compound  space group  theory  result
Ca3FeNb2O9  P-3m1  DFT (r2SCAN)  D(E) averaged from about 0.4 eV below to about 0.4 eV above EF 0.148 states/eV per atom; spin polarisation in the vicinity of the Fermi level -92.44 %; largest local spin magnetic moment μ_spin 3.782 μB
Nb3TaN4  Pmm2  SCAN  D(E) averaged from about 0.4 eV below to about 0.4 eV above EF 0.193 states/eV per atom